Q: What does HSE06 hybrid DFT give for a Bi atom occupying a Zn lattice site in MgZnSe2 in P-4m2, no. 115 (ordered alloy) (remark: this charge state isn't settled)?
A: The d_min(Bi–Se), q = +2 is 2.72 angstrom and the Bi displacement from the ideal lattice site, charge state +2 is 0.02 angstrom.